Computed values

According to HSE06//r2SCAN+rVV10, a lone Ag adatom on biaxially stretched single-layer WSe2 (3% tensile strain) (remark: the same calculation in r2SCAN+rVV10 missed its lab check on barriers) has an E_d (hopping, easiest direction) of 0.048 eV.
According to r2SCAN+rVV10, a single Bi adatom on θ-TaN(0001), with a full layer of NH in the places of the next N (remark: this method missed its lab check on barriers; it may desorb before it hops; it has partly or wholly broken a bond of the surface; the program warned about an electronic state; the slab's magnetism may be an artefact; an idealized termination) has an E_d (hopping, easiest direction) of 1.317 eV.
According to r2SCAN+rVV10, a single Pt adatom on 3% biaxially tensile-strained Au(111) (remark: not checked against measurements) has an E_d (hopping, easiest direction) of 0.227 eV and an exchange diffusion barrier with a surface atom of 0.536 eV.
According to r2SCAN+rVV10, a single In_ad on Si(111) with all top-layer Si atoms singly Cl-terminated (remark: this method missed its lab check on barriers; may depend on the cell and k-mesh) has an E_d (hopping, easiest direction) of 0.125 eV.
According to RPBE, a single Pt adatom on 3% biaxially tensile-strained Cu(111) (remark: not checked against measurements) has an E_d (hopping, easiest direction) of 0.053 eV.
At the DFT (PBEsol) level, a Pb adatom on Pt(100) (remark: the same calculation in r2SCAN+rVV10 missed its lab check on barriers) shows an E_d (hopping, easiest direction) of 0.653 eV and an exchange diffusion barrier with a surface atom of 1.046 eV.